Calculated properties

At the GGA-PBEsol level, YNbN2S in #187 (-0.5% strain applied along the [0001] axis) shows an E_strain of 0.235 meV/atom and a stress along the uniaxial loading direction (positive for tension) of -0.913 GPa. According to GGA-PBE, In2GaAlP2As2 in Pm (+2.4% biaxial strain in the (010) plane) has a cell length a of 6.938 Å, a unit-cell edge length b of 4.056 Å, a unit-cell parameter c of 7.323 Å, a calculated density of 4.337 g/cm3, a mean nearest-neighbour distance of 2.496 Å and a minimum distance from As to its nearest neighbors of 2.498 Å.